Simulation summary

Crystal; Method; Remark; per-atom formation energy [eV per atom]
amorphous GeTe₄; r²SCAN+D3; a learned potential made the glass; 0.0711
amorphous Al₁₈.₄Sc₁₁.₁Si₈.₈O₆₁.₈; r2SCAN meta-GGA; a learned potential made the glass; -3.232
amorphous Al₁₈.₆Mg₁₄.₉Si₇.₉O₅₈.₆; r2SCAN meta-GGA; a learned potential made the glass; -2.999
amorphous germanium-arsenic-selenium-sulfur (7 at.% Ge, 20 at.% As, 58.4 at.% Se and 14.6 at.% S); r²SCAN+D3; a learned potential made the glass; -0.0418
amorphous Ga12Ge11.5Sb8Se68.5; r²SCAN+D3; a learned potential made the glass; -0.265
amorphous Sr₂₂Si₁₄.₅Sc₅O₅₈.₅; r2SCAN meta-GGA; a learned potential made the glass; -3.227
amorphous germanium-silicon-tellurium (27 at.% Ge, 20 at.% Si and 53 at.% Te); r²SCAN+D3; a learned potential made the glass; 0.0602
amorphous Si₂₂.₅Al₁₀.₅Ti₂.₁O₆₄.₉; r2SCAN meta-GGA; a learned potential made the glass; -2.96